Simulation summary

crystal & space group & system & theory & EA [eV] \\
\hline
As1 La1 P1 & P2$_1$/c, #14 & (001) surface, thickness t = 10.1 Å & GGA-PBEsol & 3.3 \\